Simulation summary

With HSE06 (partly with r²SCAN force constants) + T-matrix, we obtain for Al on the C site in 3C-SiC [F-43m, No. 216] (net charge: +1, number of unpaired electrons: 2) (remark: not checked against measurements; the defect's scattering is probably a little low; a charged defect's resonance can depend on the cell's size; leaves out scattering by the defect's spin or reorientation; rough, as its electronic state depends on the k-points) a lowest-lying phonon scattering resonance frequency, phase-shift derived, sharp or broad of 4.8 THz.